{"formula": "AgPbSeF", "sg": "P4/nmm", "case": "neutral Ag interstitial, 32-atom cell, from the pure elements", "xc": "DFT (r2SCAN)", "formation energy [eV]": 2.35}
{"formula": "CoCu8", "sg": "I4/mmm", "xc": "PBEsol+DMFT", "largest lasting moment of a d shell in the paramagnet [μB]": 1.245, "largest instantaneous moment of a d shell [μB]": 1.676, "mass enhancement of the quasiparticles": 3.102}
{"formula": "Al8C3N4", "sg": "R-3m, rhombohedral", "xc": "AM05", "density of states within about 0.4 eV of the Fermi level [states/eV per atom]": 0.093}
{"formula": "VRh2Ga", "sg": "P4/mmm, tetragonal", "case": "(110) surface plane, 3.9-Å-thick slab", "xc": "DFT (PBEsol)", "density of states within about 0.2 eV of the Fermi level [states/eV per atom]": 1.142}
{"formula": "Ba2Au3Sn4Ge", "sg": "P-4m2", "case": "neutral Au vacancy (4-fold site), 30-atom cell", "xc": "DFT-LDA", "density of states within about 0.4 eV of the Fermi level [states/eV per atom]": 0.422}
{"formula": "Sr2Zn2BiAsF2", "sg": "Imma, orthorhombic", "xc": "SevenNet-0 (machine-learned potential)", "remark": "doubtful: the cell and its end members may not have kept one structure", "energy of mixing from SrZnBiF and SrZnAsF in the P4/nmm structure [meV/atom]": 17.21}
{"formula": "Zr8C3N2", "sg": "C2/m, monoclinic", "case": "(110) surface plane, 5.6-Å-thick slab", "xc": "DFT (PBEsol)", "surface energy [J/m2]": 2.26}
{"formula": "TaIrZn2", "sg": "I-4m2", "case": "(100) surface, 4.2 Å film", "xc": "r2SCAN+D3(BJ)+SOC", "surface energy [J/m2]": 2.30}
{"formula": "Cs2AgAuCl2Br4", "sg": "I4/mmm, tetragonal", "case": "I_Cl, 1-in-8 replacement", "xc": "vdW-DF3-opt1", "calculated widest gap near the Fermi level [eV]": 1.171, "calculated gap between filled and empty levels [eV]": 0.599}
{"formula": "Ti2GaC", "sg": "R3m, rhombohedral", "xc": "SOGGA", "density of states within about 0.2 eV of the Fermi level [states/eV per atom]": 0.326, "mean Fermi velocity [10⁵ m/s]": 4.443}
{"formula": "Ge9C", "sg": "Imm2, orthorhombic", "case": "(100) surface plane, 7.7-Å-thick slab", "xc": "hybrid DFT (HSE06)", "remark": "doubtful: it includes the strain energy of another functional's geometry", "surface energy [J/m2]": 1.00}
{"formula": "chalcopyrite CuBSe2", "sg": "I-42d, tetragonal", "xc": "MACE-MPA-0 (machine-learned potential)", "formation energy [eV/atom]": -0.13}
{"formula": "HfZrVS6", "sg": "Cm, monoclinic", "case": "two-dimensional crystal, thickness 1 layer", "xc": "PET-OMat-S (machine-learned potential)", "remark": "doubtful: it includes the strain energy of another functional's geometry", "formation energy [eV/atom]": -1.27}
{"formula": "CaAu2In2", "sg": "P-1, triclinic", "case": "Cd_In (5-fold site), 1-in-12 replacement", "xc": "DFT (PBEsol)", "density of states within about 0.4 eV of the Fermi level [states/eV per atom]": 0.295}
{"formula": "KBaSb", "sg": "P6_3/mmc, hexagonal", "case": "(10-10) surface plane, 10.3-Å-thick slab", "xc": "mTASK", "electron affinity [eV]": 0.78}
{"formula": "Y3Ru2Au", "sg": "P4/mmm, tetragonal", "case": "Cd_Au, 1-in-4 replacement", "xc": "DFT (r2SCAN)", "lattice constant a [Å]": 3.432, "lattice constant c [Å]": 10.65, "mean distance from the doped site to its 14 nearest neighbours [Å]": 3.290, "change in volume per atom [%]": 0.947}